Calculated properties

Co(0001) with adsorbed cyclo-C(CH3)N(CH3)SiHN(CH3) by rev-vdW-DF2 → shortest C-Co distance (adsorbate C, surface Co) 2.04 Å, shortest N-Co distance (adsorbate N, surface Co) 2.00 Å, shortest Si-Co distance (adsorbate Si, surface Co) 2.19 Å, intramolecular C–C bond length of the adsorbed species 1.51 Å, longest C-N bond length in the adsorbate 1.48 Å, N–Si bond length in the adsorbate 1.85 Å